DFT results

Compound & Symmetry & Case & Method & Remark & net magnetization [μB per atom] & measured \\
\hline
nickel & #225 & -1.5% uniaxial strain parallel to [110] & r2SCAN & - & 0.70 & unstrained Ni (Fm-3m): saturation moment per atom = 0.6 μB (bulk) \\
tolbachite (copper dichloride) & #12 & - & r2SCAN+rVV10 & - & 0.00 & - \\
gamma′-Ni3Ga & - & - & PBEsol & - & 0.17 & Ni3Ga (Pm-3m): saturation moment per atom = 0.122 μB (doped with 1 at.% Fe; printed per Fe atom, magnetization) \\
rutile FeF2 & P42/mnm & +2% biaxial strain in the (001) plane & PBEsol & - & 0.00 & FeF2 (amorphous): saturation moment per atom = 1.3 μB (film, approximate; saturated at high field, below 21 K, magnetization) \\
Cd4NiSe5 & #160 & at 2 GPa & PBE & - & 0.10 & - \\
MnNi2Cu2 & I4/mmm & - & vdW-DF-C09 & - & 0.75 & - \\
CaTi2Mn2O9 & Pmmn & - & PBE+U & - & 0.43 & - \\
HMnSe2 & #63 & - & LDA & - & 0.90 & - \\
Rb2KMnF7 & #127 & - & r2SCAN & - & 0.27 & - \\
V3CP & #63 & - & PBE & - & 0.00 & - \\
AuAlMn2O6 & #25 & at 5 GPa & PBEsol & - & 0.60 & - \\
Nb2FeCo3 & #194 & - & PBE & - & 0.43 & - \\
Mn6ZnGeC2 & #123 & - & PBE & - & 0.77 & - \\
silver chromium disulfide & #12 & biaxially strained by +1.2% in the (001) plane & AM05 & - & 0.00 & - \\
VTaO4 & I41md & - & PBE & - & 0.33 & - \\
YCr4Ge2 & #136 & - & PBE & - & 0.00 & - \\
PdNi2 & #164 & - & WC & doubtful: the cell isn't fully relaxed & 0.00 & - \\
iron distannide & #69 & - & PBE & - & 0.00 & - \\
V3MoO6 & #146 & biaxially strained by +2.4% in the (0001) plane & SCAN & - & 0.61 & - \\
ZnCo3C & #221 & - & PBE & - & 0.22 & - \\
FeCoTe3O8 & #5 & - & PBE+U & - & 0.00 & - \\
SrMn2As2 & #164 & same cell size and shape as SrMn2P2 & r2SCAN & - & 1.09 & - \\
Cu2ZnSnO4 & #164 & -2.4% equibiaxial strain in (0001), other strain components zero & PBEsol & doubtful & 0.07 & - \\
Mn2AsPO8 & #7 & - & PBE+U & - & 0.67 & - \\